Calculations on Zn2OCl2 (Fddd) (+1.5% uniaxial strain along [001]) with DFT-PBEsol yield an energy relative to the unstrained cell of 1.163 meV/atom and a uniaxial stress, positive in tension of 1.472 GPa.

Calculations on TaCu (R-3m) with PET-MAD-S 1.6 (machine-learned potential) yield a bulk modulus of 141 GPa.